First-principles data

tetragonal ordered In₀.₇₅Al₀.₂₅N (space group I4̄2m, #121) by r2SCAN+rVV10 → magnetic moment 0.00 μB/atom
SrCaTeSe (space group R3m), (10-17) surface by r2SCAN+rVV10 → surface energy 0.71 J/m2
monoclinic MoCrAl₃Si (space group C2, #5) by DFT-r2SCAN → mean energy of a set of vacancies 2.11 eV
orthorhombic Mg₅In₂ (space group Ibam, #72) by r2SCAN+rVV10 → bulk modulus 46 GPa
monoclinic CuCr₂Cl₆ (space group Cm, #8) by DFT-r2SCAN → calculated band gap 0.00 eV
orthorhombic Mn₂Cu₂In₃ (space group Pnma, #62), (100) face by DFT-r2SCAN → work function 4.09 eV
tetragonal TiV₄MnRu₂ (space group P4/mmm, #123), (111) face by DFT-r2SCAN → surface energy 2.82 J/m2
rhombohedral YMgNiBi₂ (space group R3m, #160), (011̄5) face, no spin by r2SCAN+rVV10 → surface energy 0.96 J/m2
monoclinic Sr₈O₇(O₂) (space group C2/c, #15) by DFT-HSE06 → calculated least direct gap 4.91 eV
triclinic Sr₇Ru₁₂O₃₆(O₂)₂ (space group P1̄, #2) by DFT-r2SCAN → lead of parallel spins over the best other order -205 meV per magnetic atom
Mg2Ge3O8 (space group C2/m) by DFT-HSE06 → calculated least direct gap 5.66 eV, density 4.89 g/cm³, energy above competing phases 31 meV/atom
rhombohedral HgSn(BO₃)₂ (space group R3̄, #148) by r2SCAN+rVV10 → formation energy -1.98 eV/atom
tetragonal BaSrSb (space group I4/mmm, #139), (112) face by r2SCAN+rVV10 → work function 2.74 eV
monoclinic Li₁₅MnO₇N (space group Pm, #6) by PBE0 → magnetic moment 0.00 μB/atom
In2(CN2)3 (space group Im-3) by DFT-r2SCAN → formation energy 0.02 eV/atom
orthorhombic CuGaTeS (space group I2₁2₁2₁, #24) by DFT-r2SCAN → electronic permittivity by r2SCAN 9.73
orthorhombic MoAlGe (space group F222, #22) by DFT-r2SCAN → magnetic moment 0.00 μB/atom
Ti5Si3C (space group P63/mcm) by DFT-r2SCAN → volume 13.8 Å³/atom
triclinic LaAc₃O₃(O₂)₃ (space group P1̄, #2), (201̄) face by HSE06, as a correction to r2SCAN (remark: about 0.3 eV less on a face of like energy) → ionisation energy by HSE06 at the most stable face 6.01 eV, electron affinity by HSE06 1.07 eV
cubic ordered InAs₀.₇₅P₀.₂₅ (space group P4̄3m, #215) by r2SCAN+rVV10 → volume 27.4 Å³/atom
Y2AlCr2F15 (space group Pba2) by DFT-r2SCAN (remark: the magnetic order is undecided) → magnetic moment 0.00 μB/atom
tetragonal GaZr₂TaO₈ (space group I4̄, #82) by DFT-r2SCAN → mean surface energy of the equilibrium shape 1.45 J/m², flatness of the equilibrium shape 1.08, elongation of the equilibrium shape 1, sphericity of the equilibrium shape 0.95, formation energy of a 5 nm particle -3.071 eV per atom
monoclinic AuTi₄GeN₃ (space group P2/m, #10) by a learned potential, on a structure that the potential relaxed and DFT didn't → volume by a learned potential, on a structure that it relaxed and DFT didn't 11.86 Å³ per atom, formation energy by a learned potential, on a structure that it relaxed and DFT didn't -1.284 eV per atom, energy above rivals by a learned potential, on a structure that it relaxed and DFT didn't 63 meV per atom
orthorhombic BiZr₄Te₃ (space group Pmmn, #59), point defect V_{Te}[0], Te-rich by r2SCAN+rVV10 → formation energy 3.48 eV